Calculated properties

In experiments on MnSiO3 (P21/c), the bulk modulus is 102 GPa (clinopyroxene P21/c).
Q: What does r2SCANh, Reuss's bound, as under hydrostatic pressure give for MnSiO<sub>3</sub> (P2<sub>1</sub>/c, monoclinic)?
A: The bulk modulus K is 67 GPa.

When ZrCr2 (Fd-3m) is measured, the bulk modulus is 162 GPa (C15).
Task: estimate the optB86b-vdW result for C15 ZrCr<sub>2</sub> (Fd-3m, cubic).
Answer: bulk modulus K 188 GPa